DFT results

With r2SCAN meta-GGA, we obtain for the Ta–Ba complex (TaHf–BaHf) in monoclinic hafnia (No. 14) (charge -1, atom: O with 1 Ta at 1.93 Å, 1 Hf at 1.97 Å, 1 O at 2.32 Å and 1 Ba at 2.36 Å, 1.9 Å from the defect) an O Bader charge q (ground state) of -1.24 e and a shift in the QTAIM atomic charge of O from its value in the defect-free crystal of 0.05 e.
Calculations on an O atom (in C5H14OSbSeSi; bonded to C and Sb; accepting an H bond from O) of the adsorbed product of the step O-Sb(OEt)2* + Se(SiMe3)2 → O-Sb(OEt)(Se(SiMe3))* + SiMe3(OEt) (earlier: Sb(OEt)3 binds at O-H and loses OEt as EtOH) on α-cristobalite SiO2(101) with 4.9 Q³ silanols/nm² (coverage = 0.61/nm2) with r²SCAN on r²SCAN+rVV10 geometries (remark: the product may have lower forms) yield a ground-state QTAIM charge of O of -1.18 e.